Relaxed structures from a DFT study of these cases:
- an N vacancy with added 2 H near the interface of SiO2 on the polar faces of Al0.25Ga0.75N
- an N vacancy near the interface of SiO2 on the polar faces of Al0.25Ga0.75N

They can include metastable forms and reference structures, such as a clean host or a free molecule. Learned potentials proposed many of the starting structures, and made any amorphous part.

A periodic cell (Al20Ga59H8N74O73Si33, charge +1), relaxed in r2SCAN:
267
Lattice="11.4786 0 0 -0.4415 11.4701 0 0.8757 -0.6175 24.9292" pbc="T T T"
N 2.27 8.816 0.426
N 8.465 7.16 0.489
N 4.589 11.036 0.567
N 9.369 4.133 0.666
N 6.213 4.868 0.731
N 3.267 5.691 0.697
N 0.128 6.421 0.675
N 5.397 7.903 0.666
N 1.003 3.371 0.832
N 10.722 9.54 0.821
N 7.746 10.296 0.818
N 1.843 0.39 0.85
N 10.34 1.115 0.917
N 7.188 1.878 0.855
N 4.099 2.674 0.946
Ga 7.999 5.382 1.234
Ga 1.889 7.004 1.232
Ga 10.263 7.688 1.205
Ga 4.064 9.271 1.187
Ga 6.756 0.058 1.327
Ga 3.709 0.824 1.285
Ga 11.121 4.675 1.31
Ga 7.185 8.491 1.288
Al 1.018 10.041 1.255
Al 0.56 1.634 1.44
Ga 8.974 2.37 1.382
Ga 2.753 3.953 1.408
Al 4.989 6.147 1.355
Al 9.449 10.833 1.402
Ga 5.876 3.145 1.485
N 7.99 5.418 3.227
N 1.934 6.983 3.225
N 10.235 7.693 3.184
N 7.115 8.46 3.238
N 4.066 9.201 3.198
N 1.061 9.96 3.176
N 6.727 0.065 3.286
N 3.686 0.831 3.272
N 0.586 1.622 3.308
N 8.924 2.382 3.331
N 2.771 3.969 3.348
N 11.128 4.663 3.263
N 4.967 6.189 3.262
N 9.398 10.774 3.281
N 5.865 3.178 3.403
Ga 1.909 0.304 3.848
Ga 0.127 6.455 3.838
Al 5.378 7.96 3.836
Al 2.34 8.73 3.842
Ga 10.736 9.476 3.816
Ga 10.276 1.105 3.892
Ga 4.082 2.627 3.934
Ga 0.993 3.417 3.922
Ga 9.35 4.183 3.9
Al 6.276 4.945 3.906
Al 3.22 5.722 3.884
Ga 8.472 7.193 3.851
Ga 7.614 10.25 3.88
Ga 4.526 10.993 3.895
Ga 7.164 1.849 3.95
N 1.889 0.316 5.806
N 10.258 1.1 5.834
N 6.273 4.931 5.813
N 3.182 5.725 5.795
N 0.141 6.423 5.817
N 8.466 7.209 5.805
N 5.356 7.993 5.753
N 2.353 8.704 5.768
N 10.715 9.483 5.764
N 7.561 10.285 5.847
N 7.135 1.811 5.899
N 4.072 2.618 5.895
N 0.956 3.427 5.861
N 9.393 4.184 5.857
N 4.539 10.979 5.885
Ga 0.558 1.607 6.417
Ga 8.918 2.377 6.444
Ga 2.741 3.934 6.446
Al 11.135 4.675 6.42
Al 1.878 6.957 6.394
Ga 10.247 7.706 6.395
Ga 7.123 8.469 6.434
Al 4.075 9.214 6.417
Ga 1.002 9.989 6.389
Ga 9.378 10.76 6.378
Al 6.708 0.063 6.456
Ga 3.642 0.815 6.466
Ga 5.853 3.152 6.503
Ga 8.03 5.433 6.485
Ga 4.956 6.211 6.474
N 11.131 4.646 8.309
N 1.879 6.94 8.302
N 10.203 7.72 8.335
N 4.098 9.182 8.343
N 0.987 10.044 8.338
N 9.368 10.757 8.315
N 6.69 0.071 8.381
N 0.576 1.569 8.362
N 8.892 2.365 8.384
N 2.78 3.889 8.402
N 7.98 5.409 8.447
N 7.073 8.44 8.402
N 3.604 0.845 8.485
N 5.822 3.178 8.496
N 5.003 6.2 8.472
Ga 10.244 1.086 8.899
Ga 0.066 6.45 8.898
Ga 2.284 8.742 8.939
Ga 7.601 10.234 8.886
Ga 4.505 10.964 8.945
Al 1.822 0.302 8.958
Al 4.072 2.65 8.966
Ga 0.984 3.38 8.987
Ga 9.368 4.155 8.993
Ga 3.212 5.675 9.029
Ga 10.695 9.488 8.962
Ga 7.151 1.834 9.091
Al 6.274 4.934 9.121
Ga 8.454 7.205 9.054
Al 5.365 7.96 9.089
N 10.233 1.122 10.823
N 11.564 6.501 10.817
N 7.667 10.208 10.822
N 1.784 0.325 10.876
N 4.061 2.625 10.868
N 0.961 3.323 10.932
N 9.418 4.129 10.927
N 2.23 8.704 10.872
N 10.664 9.517 10.893
O 4.263 10.871 10.939
N 3.14 5.712 11.034
N 8.446 7.219 11.004
N 5.293 8.046 11.041
N 7.246 1.933 11.067
N 6.266 4.95 11.101
H 6.941 10.874 11.073
Ga 3.549 0.852 11.163
Al 1.797 6.962 11.215
Ga 9.401 10.813 11.375
Al 0.483 1.573 11.466
Al 9.026 2.41 11.479
Ga 5.795 3.128 11.539
Ga 11.187 4.708 11.484
Ga 7.121 8.489 11.609
Al 3.878 9.196 11.641
Ga 2.68 3.885 11.676
Ga 8.134 5.414 11.687
Ga 10.24 7.744 11.668
Ga 0.923 9.992 11.679
Ga 4.912 6.231 11.81
Ga 7.112 0.959 12.783
O 11.585 1.271 13.123
O 8.986 1.971 13.232
O 5.626 2.084 13.231
H 2.777 3.759 13.188
O 11.467 5.208 13.208
H 10.383 7.876 13.187
H 0.785 10.048 13.202
O 3.257 9.179 13.253
O 8.775 5.336 13.383
O 7.293 9.049 13.352
O 4.992 6.212 13.642
O 9.125 11.016 13.726
Si 10.229 1.11 13.95
Si 7.506 10.505 13.946
Si 10.182 5.285 14.175
Si 5.415 2.484 14.834
Si 3.282 9.262 14.868
O 6.522 3.652 14.984
O 3.877 2.852 15.069
O 10.273 3.956 15.099
Si 4.379 6.379 15.133
O 4.29 10.521 15.056
O 10.268 6.537 15.228
O 3.098 5.348 15.257
O 3.85 7.872 15.404
O 6.926 10.643 15.442
O 10.634 1.474 15.465
O 1.291 3.26 15.624
O 5.859 1.255 15.768
Si 2.799 3.847 15.798
O 1.936 9.499 15.765
Si 11.199 2.957 15.945
Si 5.89 -0.35 15.983
O 8.02 5.543 16.076
Si 7.371 4.064 16.3
O 5.407 6.218 16.397
Si 9.169 6.673 16.395
O 8.765 8.256 16.547
O 10.996 9.707 16.699
O 8.397 2.915 16.779
Si 1.064 9.402 17.142
O 3.158 3.834 17.352
Si 9.559 9.4 17.404
O 10.859 3.074 17.533
O 6.29 4.111 17.514
O 5.156 10.638 17.469
O 8.626 10.708 17.689
Si 5.839 5.63 17.86
O 9.715 6.249 17.858
O 1.137 7.96 17.933
Si 9.337 2.924 18.119
O 1.583 10.551 18.192
O 7.143 6.251 18.643
Si 3.257 4.631 18.745
O 4.557 5.607 18.824
O 9.185 1.553 18.936
O 1.965 5.581 18.913
O 9.951 8.885 18.892
Si 5.545 -0.395 19.034
Si 8.675 5.767 19.013
Si 8.618 0.048 19.055
O 8.866 4.151 19.079
O 4.59 0.91 19.169
O 7.046 0.088 19.329
Si 1.51 7.091 19.275
Si 1.8 -0.368 19.714
O 3.443 3.439 19.798
O 4.619 9.749 19.85
O 2.164 1.192 19.917
O 2.754 7.846 19.977
Si 3.637 1.869 20.089
O 11.308 10.85 20.13
Si 10.088 9.81 20.223
O 11.76 6.866 20.337
O 8.785 10.744 20.344
O 9.109 6.451 20.398
Si 3.39 9.132 20.723
O 2.273 10.3 20.777
Si 10.383 7.113 21.145
O 10.249 8.709 21.373
O 4.333 1.917 21.539
O 5.771 -0.257 22.077
O 3.678 8.674 22.262
Si 5.237 1.153 22.611
O 10.233 6.467 22.664
O 6.169 8.613 23.14
O 5.343 4.159 23.213
O 1.568 7.285 23.202
O 11.495 4.205 23.272
O 2.742 4.686 23.314
O 6.441 1.914 23.394
O 10.153 1.884 23.369
O 8.775 4.098 23.354
O 7.419 6.238 23.377
O 8.181 -0.579 23.547
O 1.527 0.864 23.479
O 4.686 6.581 23.513
O 8.747 8.312 23.522
Si 2.691 8.367 23.531
Ga 5.998 10.347 23.505
Ga 1.169 5.548 23.645
O 1.974 9.843 23.648
O 10.319 10.338 23.619
O 4.113 0.627 23.738
Ga 7.014 3.703 23.711
Si 8.977 6.731 23.674
Si 10.192 3.432 23.774
Si 4.193 5.052 23.819
Si 6.155 7.208 23.812
Ga 11.26 0.581 23.861
Si 2.691 -0.076 24.016
Si 8.842 9.838 23.974
H 1.908 2.741 24.735
H 11.543 9.016 24.729
H 8.019 1.236 24.758
H 5.074 2.107 24.863

A periodic cell (Al20Ga59H8N74O73Si33, net moment 1 μB), relaxed in r2SCAN:
267
Lattice="11.4786 0 0 -0.4415 11.4701 0 0.8757 -0.6175 24.9292" pbc="T T T"
N 2.269 8.819 0.417
N 8.465 7.164 0.487
N 4.59 11.037 0.559
N 9.369 4.136 0.659
N 6.214 4.87 0.723
N 3.268 5.694 0.69
N 0.128 6.423 0.669
N 5.398 7.905 0.66
N 1.841 0.391 0.839
N 7.189 1.88 0.845
N 1.002 3.372 0.823
N 10.722 9.543 0.814
N 7.747 10.299 0.81
N 10.339 1.117 0.909
N 4.1 2.676 0.934
Ga 7.999 5.384 1.237
Ga 1.89 7.006 1.233
Ga 10.264 7.691 1.208
Ga 4.064 9.273 1.187
Ga 6.756 0.062 1.327
Ga 3.709 0.826 1.283
Ga 11.121 4.677 1.311
Ga 7.184 8.495 1.291
Al 1.018 10.043 1.255
Al 0.559 1.636 1.436
Ga 8.973 2.372 1.383
Ga 2.753 3.954 1.404
Al 4.989 6.148 1.354
Al 9.449 10.835 1.404
Ga 5.876 3.146 1.481
N 7.989 5.419 3.222
N 1.935 6.984 3.219
N 10.235 7.694 3.18
N 7.115 8.462 3.235
N 4.066 9.201 3.188
N 1.06 9.959 3.167
N 6.728 0.067 3.278
N 3.686 0.832 3.257
N 0.585 1.625 3.298
N 8.924 2.383 3.326
N 2.77 3.971 3.337
N 11.128 4.664 3.257
N 4.967 6.188 3.256
N 9.397 10.775 3.277
N 5.866 3.179 3.393
Ga 1.91 0.306 3.847
Ga 0.127 6.456 3.842
Al 5.376 7.961 3.838
Al 2.34 8.731 3.844
Ga 10.737 9.478 3.821
Ga 10.277 1.107 3.897
Ga 4.082 2.628 3.933
Ga 0.995 3.417 3.925
Ga 9.35 4.183 3.904
Al 6.275 4.943 3.91
Al 3.22 5.72 3.887
Ga 8.472 7.194 3.855
Ga 7.612 10.254 3.887
Ga 4.526 10.995 3.895
Ga 7.162 1.85 3.956
N 5.354 7.993 5.748
N 1.889 0.316 5.788
N 10.258 1.101 5.831
N 6.271 4.928 5.811
N 3.181 5.722 5.79
N 0.141 6.422 5.812
N 8.466 7.208 5.802
N 2.353 8.704 5.761
N 10.715 9.483 5.763
N 7.558 10.286 5.845
N 7.132 1.81 5.897
N 4.07 2.618 5.876
N 0.957 3.427 5.856
N 9.393 4.184 5.853
N 4.539 10.977 5.864
Ga 0.565 1.602 6.424
Ga 8.915 2.375 6.45
Al 11.137 4.673 6.425
Al 1.88 6.957 6.398
Ga 10.248 7.706 6.401
Ga 7.12 8.469 6.438
Al 4.076 9.221 6.426
Ga 1.007 9.995 6.397
Ga 9.376 10.761 6.384
Al 6.696 0.061 6.467
Ga 3.643 0.814 6.472
Ga 5.841 3.147 6.52
Ga 2.745 3.927 6.459
Ga 8.027 5.431 6.491
Ga 4.954 6.21 6.479
N 11.13 4.645 8.309
N 1.88 6.936 8.297
N 10.205 7.719 8.335
N 4.1 9.188 8.337
N 0.993 10.051 8.334
N 9.365 10.756 8.316
N 6.675 0.068 8.38
N 3.605 0.844 8.43
N 0.584 1.565 8.358
N 8.893 2.364 8.383
N 2.784 3.877 8.406
N 7.977 5.407 8.446
N 7.074 8.437 8.398
N 5.809 3.169 8.502
N 5.002 6.199 8.467
Ga 10.255 1.088 8.898
Ga 0.072 6.449 8.904
Ga 2.292 8.746 8.939
Ga 7.587 10.238 8.883
Al 1.863 0.314 8.996
Al 4.054 2.606 9.019
Ga 0.986 3.373 8.994
Ga 9.368 4.154 8.998
Ga 3.213 5.665 9.037
Ga 10.706 9.492 8.959
Ga 4.472 10.987 9.014
Ga 7.145 1.827 9.092
Al 6.266 4.928 9.125
Ga 8.454 7.205 9.058
Al 5.358 7.964 9.088
N 10.227 1.126 10.819
N 11.57 6.499 10.822
N 7.66 10.205 10.816
N 1.78 0.325 10.862
N 4.04 2.604 10.888
N 0.954 3.321 10.933
N 9.418 4.133 10.931
N 2.23 8.704 10.864
N 10.66 9.51 10.886
O 4.271 10.843 10.92
N 3.141 5.714 11.033
N 8.448 7.216 11.005
N 5.298 8.031 11.037
N 7.246 1.938 11.058
N 6.268 4.951 11.098
H 6.927 10.863 11.068
Al 1.804 6.968 11.219
Ga 9.399 10.813 11.339
Al 0.497 1.555 11.458
Al 9.023 2.412 11.477
Ga 5.766 3.123 11.514
Ga 11.195 4.703 11.486
Ga 7.116 8.486 11.606
Al 3.884 9.205 11.624
Ga 3.521 0.827 11.668
Ga 2.699 3.858 11.666
Ga 8.126 5.411 11.686
Ga 10.244 7.746 11.664
Ga 0.932 10.026 11.654
Ga 4.911 6.228 11.808
Ga 7.103 0.963 12.763
O 11.577 1.269 13.119
O 8.986 1.978 13.231
O 5.696 2.148 13.246
H 2.715 3.831 13.19
O 11.444 5.204 13.215
H 10.373 7.872 13.185
H 0.795 10.003 13.182
O 3.282 9.083 13.252
O 7.293 9.057 13.348
O 8.749 5.335 13.396
O 5 6.211 13.652
O 9.115 11.024 13.76
Si 10.225 1.112 13.946
Si 7.499 10.518 13.937
Si 10.161 5.288 14.177
Si 5.417 2.501 14.835
Si 3.291 9.234 14.855
O 6.505 3.676 15.041
O 4.265 10.518 15.046
O 3.877 2.871 15.057
O 10.259 3.975 15.126
Si 4.395 6.381 15.142
O 10.253 6.545 15.229
O 3.097 5.37 15.273
O 6.905 10.646 15.433
O 10.634 1.488 15.462
O 3.893 7.878 15.451
O 1.288 3.28 15.633
O 5.836 1.258 15.767
Si 2.801 3.86 15.787
O 1.934 9.46 15.751
Si 11.197 2.966 15.945
Si 5.869 -0.349 15.963
O 8.022 5.54 16.116
Si 7.37 4.063 16.341
O 5.419 6.193 16.413
Si 9.168 6.677 16.405
O 8.757 8.259 16.558
O 10.999 9.698 16.698
O 8.397 2.908 16.802
Si 1.069 9.386 17.127
O 3.171 3.838 17.345
Si 9.56 9.402 17.402
O 10.865 3.069 17.54
O 5.147 10.637 17.455
O 6.312 4.109 17.576
O 8.64 10.719 17.689
Si 5.846 5.631 17.884
O 9.723 6.264 17.871
O 1.133 7.952 17.934
Si 9.347 2.925 18.132
O 1.591 10.539 18.175
Si 3.262 4.629 18.738
O 7.147 6.263 18.669
O 4.556 5.612 18.84
O 1.965 5.574 18.911
O 9.947 8.885 18.891
Si 5.547 -0.4 19.016
O 9.189 1.557 18.958
Si 8.683 5.775 19.022
Si 8.624 0.051 19.055
O 8.884 4.159 19.09
O 4.598 0.91 19.159
O 7.049 0.079 19.319
Si 1.513 7.084 19.273
Si 1.804 -0.375 19.694
O 3.442 3.435 19.79
O 4.62 9.749 19.842
O 2.17 1.185 19.899
O 2.76 7.839 19.971
Si 3.641 1.865 20.076
O 11.31 10.854 20.11
Si 10.093 9.812 20.218
O 11.768 6.861 20.341
O 8.788 10.743 20.345
O 9.116 6.457 20.409
Si 3.392 9.129 20.715
O 2.27 10.292 20.763
Si 10.394 7.116 21.15
O 10.269 8.715 21.37
O 4.335 1.912 21.527
O 5.771 -0.261 22.074
O 3.679 8.673 22.254
Si 5.239 1.151 22.603
O 10.242 6.474 22.67
O 6.172 8.614 23.133
O 5.343 4.159 23.207
O 1.57 7.287 23.194
O 8.775 4.096 23.342
O 11.495 4.209 23.265
O 2.743 4.692 23.305
O 6.442 1.915 23.379
O 10.158 1.888 23.358
O 7.425 6.242 23.372
O 8.181 -0.578 23.537
O 1.527 0.865 23.467
O 4.691 6.581 23.504
O 8.751 8.318 23.511
Si 2.691 8.371 23.526
Ga 5.997 10.347 23.507
Ga 1.169 5.55 23.645
O 1.975 9.847 23.631
O 10.318 10.343 23.605
O 4.111 0.63 23.727
Ga 7.015 3.703 23.709
Si 8.98 6.738 23.675
Si 10.193 3.434 23.77
Si 4.195 5.054 23.815
Si 6.159 7.21 23.81
Ga 11.261 0.584 23.86
Si 2.69 -0.074 24.009
Si 8.843 9.842 23.968
H 8.022 1.237 24.749
H 1.906 2.744 24.726
H 11.542 9.018 24.722
H 5.073 2.11 24.851

A periodic cell (Al20Ga59H8N74O73Si33, charge -1), relaxed in r2SCAN:
267
Lattice="11.4786 0 0 -0.4415 11.4701 0 0.8757 -0.6175 24.9292" pbc="T T T"
N 2.27 8.821 0.408
N 8.466 7.167 0.482
N 9.369 4.138 0.648
N 4.591 11.038 0.552
N 6.215 4.871 0.713
N 3.269 5.694 0.68
N 0.128 6.425 0.661
N 5.399 7.906 0.653
N 1.841 0.391 0.829
N 7.19 1.881 0.836
N 1.002 3.373 0.814
N 10.723 9.545 0.806
N 7.748 10.302 0.8
N 10.34 1.118 0.899
N 4.1 2.676 0.923
Ga 8 5.386 1.236
Ga 1.89 7.006 1.231
Ga 10.266 7.693 1.208
Ga 4.065 9.274 1.187
Ga 6.757 0.064 1.327
Ga 3.71 0.827 1.283
Ga 11.121 4.678 1.308
Ga 7.185 8.497 1.291
Al 1.019 10.044 1.254
Al 0.56 1.637 1.434
Ga 8.974 2.374 1.381
Ga 2.754 3.953 1.401
Al 4.99 6.148 1.351
Al 9.45 10.836 1.401
Ga 5.876 3.147 1.478
N 3.687 0.833 3.248
N 11.128 4.666 3.249
N 7.99 5.42 3.215
N 4.968 6.189 3.248
N 1.936 6.985 3.209
N 10.236 7.696 3.174
N 7.116 8.464 3.228
N 4.067 9.202 3.179
N 1.062 9.961 3.16
N 6.729 0.069 3.27
N 0.586 1.626 3.291
N 8.925 2.385 3.318
N 2.771 3.972 3.328
N 9.398 10.777 3.269
N 5.867 3.181 3.384
Ga 0.128 6.457 3.845
Al 5.377 7.961 3.839
Al 2.341 8.732 3.844
Ga 10.738 9.48 3.824
Ga 1.912 0.308 3.852
Ga 10.279 1.108 3.899
Ga 4.082 2.628 3.937
Ga 0.996 3.418 3.925
Ga 9.352 4.184 3.905
Al 6.275 4.944 3.912
Al 3.22 5.72 3.887
Ga 8.473 7.195 3.857
Ga 7.613 10.256 3.89
Ga 4.526 10.997 3.898
Ga 7.162 1.852 3.958
N 5.356 7.993 5.741
N 1.893 0.319 5.783
N 10.259 1.102 5.825
N 0.956 3.43 5.848
N 9.394 4.186 5.848
N 6.271 4.928 5.806
N 3.181 5.722 5.783
N 0.143 6.424 5.807
N 8.469 7.209 5.798
N 2.356 8.704 5.752
N 10.716 9.485 5.757
N 7.56 10.287 5.839
N 7.132 1.811 5.89
N 4.069 2.618 5.87
N 4.54 10.979 5.855
Ga 0.568 1.604 6.431
Al 11.138 4.674 6.431
Al 1.884 6.959 6.403
Ga 10.251 7.708 6.408
Ga 7.12 8.469 6.443
Al 4.078 9.223 6.43
Ga 1.01 9.998 6.402
Ga 9.379 10.764 6.391
Al 6.695 0.062 6.472
Ga 3.647 0.814 6.496
Ga 8.916 2.375 6.455
Ga 5.837 3.146 6.53
Ga 2.746 3.926 6.468
Ga 8.026 5.431 6.496
Ga 4.953 6.21 6.485
N 11.128 4.651 8.309
N 1.881 6.937 8.294
N 10.209 7.721 8.336
N 4.105 9.186 8.325
N 0.997 10.052 8.326
N 9.368 10.759 8.314
N 6.679 0.068 8.37
N 3.612 0.844 8.437
N 0.585 1.57 8.35
N 8.895 2.367 8.38
N 2.78 3.879 8.401
N 7.977 5.409 8.444
N 7.076 8.436 8.395
N 5.808 3.169 8.495
N 5.001 6.197 8.461
Ga 10.261 1.092 8.909
Ga 0.078 6.453 8.915
Ga 2.301 8.753 8.941
Ga 7.586 10.242 8.884
Al 1.869 0.317 9.028
Ga 0.988 3.372 9.001
Ga 9.368 4.155 9.006
Ga 10.714 9.499 8.968
Ga 7.141 1.825 9.09
Al 4.046 2.606 9.063
Al 6.263 4.927 9.131
Ga 3.212 5.662 9.052
Ga 8.457 7.206 9.063
Al 5.356 7.964 9.092
Ga 4.477 10.988 9.062
N 10.205 1.134 10.824
N 11.578 6.504 10.832
N 7.66 10.197 10.813
N 1.729 0.313 10.851
N 4.03 2.675 10.9
N 0.944 3.323 10.931
N 9.414 4.137 10.936
N 2.24 8.719 10.858
N 10.648 9.504 10.889
O 4.407 10.771 10.911
N 7.233 1.946 11.043
N 3.138 5.733 11.037
N 8.456 7.215 11.006
N 5.308 8.001 11.037
N 6.282 4.964 11.094
H 6.898 10.828 11.053
Al 1.813 6.991 11.229
Ga 9.397 10.817 11.339
Al 0.497 1.546 11.452
Al 9.005 2.415 11.487
Ga 5.744 3.141 11.499
Ga 11.199 4.702 11.488
Ga 7.114 8.479 11.599
Al 3.907 9.21 11.62
Ga 0.936 10.054 11.643
Ga 2.704 3.855 11.671
Ga 8.123 5.414 11.689
Ga 10.246 7.751 11.666
Ga 4.911 6.221 11.81
Ga 3.476 0.799 12.074
Ga 7.029 0.938 12.706
O 11.566 1.286 13.12
O 8.977 1.998 13.237
H 2.628 3.909 13.196
O 11.42 5.199 13.224
H 10.364 7.862 13.189
H 0.792 9.942 13.169
O 5.759 2.221 13.252
O 3.307 8.993 13.254
O 7.284 9.061 13.343
O 8.725 5.336 13.412
O 4.999 6.192 13.666
O 9.099 11.037 13.739
Si 10.209 1.128 13.933
Si 7.483 10.532 13.908
Si 10.14 5.288 14.182
Si 5.415 2.513 14.828
Si 3.299 9.197 14.846
O 3.874 2.887 15.045
O 6.483 3.692 15.097
O 4.268 10.479 15.053
O 10.246 3.989 15.154
Si 4.398 6.369 15.153
O 10.237 6.549 15.236
O 3.085 5.379 15.295
O 6.909 10.666 15.415
O 10.619 1.492 15.459
O 3.906 7.863 15.491
O 1.281 3.28 15.643
O 1.932 9.429 15.739
O 5.805 1.253 15.753
Si 2.795 3.86 15.779
Si 5.866 -0.352 15.944
Si 11.188 2.963 15.945
O 8.021 5.532 16.156
Si 7.364 4.056 16.38
O 5.422 6.168 16.43
Si 9.163 6.676 16.418
O 8.745 8.257 16.574
O 10.996 9.69 16.699
O 8.391 2.895 16.829
Si 1.07 9.373 17.112
O 3.174 3.828 17.342
Si 9.557 9.401 17.404
O 5.173 10.642 17.448
O 10.867 3.057 17.548
O 6.326 4.105 17.635
O 8.645 10.723 17.7
Si 5.848 5.629 17.905
O 9.727 6.275 17.886
O 1.128 7.945 17.935
Si 9.353 2.922 18.147
O 1.595 10.529 18.16
Si 3.262 4.624 18.731
O 7.147 6.27 18.695
O 1.964 5.567 18.908
O 4.55 5.613 18.854
O 9.945 8.884 18.895
Si 5.557 -0.4 19.006
O 9.194 1.559 18.984
Si 8.685 5.779 19.033
Si 8.628 0.052 19.067
O 4.606 0.909 19.149
O 8.898 4.163 19.102
O 7.054 0.076 19.335
Si 1.515 7.078 19.268
Si 1.808 -0.381 19.675
O 3.441 3.431 19.788
O 4.621 9.748 19.831
O 2.175 1.179 19.88
O 2.763 7.834 19.966
Si 3.645 1.861 20.063
O 11.314 10.857 20.095
Si 10.1 9.812 20.218
O 11.774 6.852 20.344
O 9.121 6.461 20.421
O 8.795 10.74 20.356
Si 3.395 9.127 20.705
O 2.27 10.288 20.749
Si 10.404 7.118 21.154
O 10.291 8.717 21.37
O 4.334 1.905 21.517
O 5.772 -0.266 22.07
O 3.681 8.674 22.245
Si 5.239 1.147 22.594
O 10.251 6.479 22.675
O 6.174 8.614 23.126
O 5.344 4.16 23.197
O 1.575 7.287 23.183
O 10.164 1.89 23.345
O 8.775 4.09 23.328
O 11.495 4.21 23.253
O 2.746 4.696 23.295
O 6.443 1.915 23.365
O 7.43 6.246 23.367
O 8.181 -0.576 23.525
O 1.529 0.865 23.454
O 4.696 6.581 23.495
O 8.754 8.323 23.499
Si 2.693 8.373 23.52
Ga 5.997 10.347 23.507
Ga 1.17 5.552 23.641
O 1.977 9.848 23.617
O 10.318 10.348 23.593
O 4.111 0.63 23.717
Ga 7.015 3.703 23.705
Si 8.983 6.744 23.674
Si 10.194 3.435 23.762
Si 4.197 5.055 23.809
Si 6.162 7.211 23.805
Ga 11.264 0.587 23.855
Si 2.691 -0.074 24.001
Si 8.844 9.847 23.962
H 8.023 1.237 24.74
H 1.906 2.744 24.718
H 11.544 9.019 24.714
H 5.071 2.109 24.841
